ZnEt2 adsorbed on amorphous HfO2 with 6.7 F per nm², coverage 0.84 per nm², intact; HSE06-D3//r2SCAN+rVV10 (remark: not checked against measurements; one small patch, and a learned potential made the glass; the surface is metastable, as it has a lower form; a bond of the surface opens); adsorption energy E_ads (negative = exothermic): -1.24 eV
InGaZnO₄ (amorphous, low density, 5.24 g/cm³), O atom (of a hydroxyl; neighbours In at 2.07 Å (which has 6 O), In at 2.11 Å (6 O); H at 0.977 Å; 0.98 Å from the defect) at an O vacancy holding two H (charge +2; as one H on metal and a hydroxyl; the missing O was bonded to 2 Ga and 2 Zn; nearest metals Ga at 1.8 Å, Ga at 1.9 Å, Zn at 2.6 Å, Zn at 3.4 Å and Zn at 3.6 Å); LAK on r2SCAN geometries (remark: such values missed their lab check; a learned potential made the glass; includes a lasting rearrangement of the glass; the sign means little, as η is near 1); electric quadrupole coupling constant C_Q of the O-17 nucleus: -6.69 MHz; electric-field-gradient (EFG) asymmetry η: 0.87
gaseous SnMe2Cl2, name: dichlorodimethyltin; binary-encounter-Bethe (BEB) theory on Hartree-Fock orbitals with an ωB97M-V threshold (remark: not checked against measurements); total cross section for ionization by electron impact at 100 eV: 14.7 Å²; total cross section for ionization by electron impact at 200 eV: 11.3 Å²; total cross section for ionization by electron impact at 500 eV: 6.47 Å²; total cross section for ionization by electron impact at 1000 eV: 3.88 Å²
polar orthorhombic (Pca21) Hf₀.₅Zr₀.₅O₂, (111) film at +3% biaxial strain, one quasi-random Hf16Zr16O64 cell; r2SCAN+rVV10; crystal volume per cation-sublattice site: 34.67 Å3; average polar anion displacement relative to the fluorite structure: 0.247 angstrom; average in-plane stress (positive = tensile, negative = compressive): 9.0 GPa
zincblende AlSb, substitutional W impurity at the Al site; r2SCAN+rVV10 with HSE06 band edges; ZPL (h⁺ capture at q = 0): 0.95 eV; relaxation energy for hole capture in charge state 0: 0.17 eV; average phonon energy ⟨ħω⟩ for hole trapping at a defect of charge 0: 23 meV; S (Huang–Rhys, lower bound) for h⁺ capture at q = 0: 7.2; classical energy barrier for hole capture by multiphonon emission at charge 0: 0.93 eV; emission FWHM at room temperature for hole capture in charge state 0: 0.23 eV
monolayer h-BN, etch step ClF3(g) → ClF2 (near the surface, with no covalent bond to it) + F (on 1 B), where the ClF2 is held as an anion (ClF3 breaking its Cl-F bond), 1.35 nm² cell; r2SCAN+rVV10; vibrational zero-point correction to ΔE‡ with respect to the pre-reaction adsorption complex: -0.06 eV; zero-point energy difference, transition state minus isolated reactants: -0.05 eV; ZPE correction to the reactant adsorption energy: 0.01 eV; ZPE(product) − ZPE(separated reactants): -0.07 eV
single gas-phase pair of neutral Sr and Ir atoms, lowest electronic state found, relative to the separate atoms; scalar-relativistic LDA (remark: not checked against measurements; lacks spin-orbit coupling, which matters here); pair interaction energy at an interatomic distance of 1.8 Å: -0.527 eV; pair interaction energy at an interatomic distance of 2 Å: -3.110 eV; pair interaction energy at an interatomic distance of 2.2 Å: -3.964 eV
AsF₂⁺ formation from gas-phase AsF₃ (e⁻ + AsF₃ → AsF₂⁺ + F + 2e⁻); r2SCAN-D4//ωB97X-D3(BJ) (remark: not checked against measurements); thermodynamic threshold energy at 0 K: 14.11 eV
hydrolysis of the Si–O bond in the SiO₂ cluster model Si(OH)₂F-OSiH₃ by H2O in aqueous solution, 3 further explicit waters, in pure water, associative path; ωB97M-V/SMD//B3LYP-D4 (remark: this method missed its lab check); free energy of the Si–O bond-breaking transition state TS4 relative to the isolated reactants at 25 °C: 51.7 kJ/mol; ΔG(separated reactants → product complex) at 25 °C: 21.7 kJ/mol
gaseous MoClF4; ωB97X-D3(BJ); dipole moment: 0.10 D
free-standing (101) slab of tetragonal (P42/nmc) ZrO₂ with 5 cation layers, indexed on a 3.6 × 3.6 × 5.2 Å cell, at +3% biaxial strain, bare; r2SCAN+rVV10 (remark: not checked against measurements; it may have no barrier to the lower form; only metastable); average bond length in cation layer 1 from the surface (averaged over both surfaces): 2.128 angstrom; average bond length in cation layer 2 from the surface (averaged over both surfaces): 2.145 angstrom; average bond length in cation layer 3 from the surface (averaged over both surfaces): 2.150 angstrom
Ir(111), with a quarter layer of O in fcc hollows (2×2), surface Ir atom (bonded to 9 Ir, and to F of the adsorbate; 1.2 Å below the adsorbate-free surface's top heavy atom; one of 2 alike) beside reacted XeF2 (split into Xe (on Ir) and 2 × F (on Ir)), coverage 0.98 per nm²; r2SCAN+rVV10 (remark: other products may be lower); d_min(Ir–Ir): 2.69 angstrom; maximum Ir–Ir bond length: 2.73 angstrom; length of the Ir-F bond to the adsorbed species: 1.94 angstrom
gas-phase reaction Rh(C5Me5)(cod) + NH3 → Rh(NH2)(cod) + C5Me5H, cod: 1,5-cyclooctadiene; ωB97M(2)//PBE0-D3(BJ) (remark: not checked against measurements; the saddle lies below the separated products; the barrier from the reactants' complex may be much higher); enthalpy of activation, ΔH‡, at T = 298 K for a single step, with separated reactants as the zero of enthalpy: 199.3 kJ/mol
N on O's site in amorphous In-Ga oxide (In:Ga = 1:1), at an O site originally bonded to Ga at 1.83 Å, In at 2.09 Å, In at 2.10 Å; hybrid DFT (HSE06) (remark: a learned potential made the glass; not checked against measurements, and a related check on crystals missed; a single hole may be bound too weakly; one site in one model; includes a lasting rearrangement of the glass); donor ionization energy (0/+): 1.91 eV; (0/+) level relative to the valence band maximum: 0.59 eV
alpha-Al2O3 (space group R-3c), C on Al's site, charge +1, C relaxed off the site, no free-carrier scattering, 1e20 defects/cm³, averaged over directions; r2SCAN + T-matrix and Boltzmann transport (remark: this method missed its lab check on dopants that give free carriers; the defect's scattering is probably a little low); lattice contribution to the thermal conductivity at 200 K: 51.2 W/mK; lattice contribution to the thermal conductivity at 400 K: 22.2 W/mK; lattice contribution to the thermal conductivity at 600 K: 15.1 W/mK
amorphous indium gallium zinc oxide with an atomic ratio of In:Ga:Zn = 2:1:1, O atom (bonded to 2 In and 1 Ga at 1.82 to 2.17 Å), defect-free, quenched sample 7; LAK on r2SCAN geometries (remark: such values missed their lab check; a learned potential made the glass); electric quadrupole coupling constant C_Q of the O-17 nucleus: 4.55 MHz